{"formula": "4H-SiC", "sg": "P63mc", "case": "vacancy of C next to a vacancy of C, in its lowest form at each charge", "xc": "r2SCAN", "remark": "not checked against measurements", "lowest principal value of the elastic dipole (positive if it expands the crystal) (charge +1, Fermi level at the valence band top) [eV]": -22.6, "middle principal value of the elastic dipole (positive if it expands the crystal) (charge +1, Fermi level at the valence band top) [eV]": -0.5, "highest principal value of the elastic dipole (positive if it expands the crystal) (charge +1, Fermi level at the valence band top) [eV]": 12.8}